Computed values

[PBE0-D3(BJ)] gas-phase reaction SiF3(acac) → SiF3 + acac, acac: acetylacetonato: shortest Si-O distance to the leaving ligand in the reactant = 1.711 angstrom, d_max(Si-O) to the leaving ligand in the reactant = 1.876 angstrom, Wiberg-Mayer bond order to the leaving group (total) = 1.04, Bader charge of the leaving ligand in the reactant = -0.79 e, electronic dissociation energy to unrelaxed fragments = 553 kJ/mol